First-principles data

glassy InGaZnO₄, O atom (bonded to 2 Ga and 2 Zn; 2.75 Å from the defect) at an O vacancy holding two H (charge +2; as one H on metal and a hydroxyl; the missing O was bonded to 2 Ga and 1 Zn; nearest metals Ga at 2.0 Å, Zn at 2.1 Å, Ga at 2.5 Å, Ga at 3.1 Å and In at 3.4 Å) | r2SCAN (remark: such values missed their lab check; a learned potential made the glass) | ¹⁷O quadrupole coupling C_Q (eQV_zz/h): 4.29 MHz | η_Q: 0.44
amorphous multicomponent oxide with In, Ga and Zn cations in a mole ratio of 1:3:2, O atom (bonded to 1 In, 1 Ga and 2 Zn at 1.89 to 2.15 Å), defect-free, quenched sample 1 | HSE06 on r²SCAN geometries (remark: such values missed their lab check; a learned potential made the glass) | ¹⁷O quadrupole coupling C_Q (eQV_zz/h): 2.30 MHz
glassy In₂O₃, O atom (neighbours In at 2.05 Å (which has 4 O), In at 2.14 Å (4 O), In at 2.24 Å (6 O), In at 2.51 Å (6 O); 1.92 Å from the defect) at an O vacancy holding one H (charge -1; as H on metal; the missing O was bonded to 3 In; nearest metals In at 1.8 Å, In at 1.9 Å, In at 2.2 Å, In at 3.5 Å and In at 3.5 Å) | r2SCAN (remark: such values missed their lab check; a learned potential made the glass; it may ionize in a larger cell; metals trap two of the electrons, and in HSE06 such forms are almost never as stable as charge +1) | ¹⁷O quadrupole coupling C_Q (eQV_zz/h): 3.90 MHz | η_Q: 0.33
amorphous multicomponent oxide with In, Ga and Zn cations in a mole ratio of 2:3:1, O atom (bonded to 2 In and 2 Ga; 2.80 Å from the defect) at an O vacancy (charge +2; the missing O was bonded to 1 In and 2 Ga; nearest metals In at 2.2 Å, Ga at 2.2 Å, Ga at 2.3 Å, In at 3.4 Å and Zn at 3.4 Å) | HSE06 on r²SCAN geometries (remark: such values missed their lab check; a learned potential made the glass) | ¹⁷O quadrupole coupling C_Q (eQV_zz/h): -2.84 MHz
a-In-Ga-O (cation ratio In:Ga = 1:1), O atom (bonded to 3 In at 2.02 to 2.16 Å), defect-free, quenched sample 1 | HSE06 on r²SCAN geometries (remark: such values missed their lab check; a learned potential made the glass) | ¹⁷O quadrupole coupling C_Q (eQV_zz/h): 6.49 MHz
amorphous multicomponent oxide with In, Ga and Zn cations in a mole ratio of 1:1:2, O atom (bonded to 1 In, 1 Ga and 1 Zn; 3.06 Å from the defect) at an O vacancy (charge +2; the missing O was bonded to 2 Ga and 1 Zn; nearest metals Ga at 2.1 Å, Zn at 2.4 Å, Zn at 3.1 Å, Ga at 3.2 Å and Zn at 3.5 Å) | HSE06 on r²SCAN geometries (remark: such values missed their lab check; a learned potential made the glass) | ¹⁷O quadrupole coupling C_Q (eQV_zz/h): 5.13 MHz
glassy Ga₂O₃, O atom (bonded to 3 Ga; 3.04 Å from the defect) at interstitial H (charge -1; as a hydroxyl; nearest metals Ga at 2.4 Å, Ga at 2.7 Å, Ga at 2.8 Å, Ga at 2.9 Å and Ga at 3.1 Å) | r2SCAN (remark: such values missed their lab check; a learned potential made the glass; metals trap two of the electrons, and in HSE06 such forms are almost never as stable as charge +1) | ¹⁷O quadrupole coupling C_Q (eQV_zz/h): 5.11 MHz | η_Q: 0.55
amorphous multicomponent oxide with In, Ga and Zn cations in a mole ratio of 2:1:1, O atom (bonded to 2 In and 1 Ga; 3.89 Å from the defect) at interstitial H (charge -1; as a hydroxyl; nearest metals In at 2.5 Å, In at 2.7 Å, Zn at 2.8 Å, Zn at 2.8 Å and In at 2.9 Å) | LAK on r²SCAN geometries (remark: such values missed their lab check; a learned potential made the glass; the structure isn't a minimum in HSE06; metals trap two of the electrons, and in HSE06 such forms are almost never as stable as charge +1; includes a lasting rearrangement of the glass) | ¹⁷O quadrupole coupling C_Q (eQV_zz/h): 4.99 MHz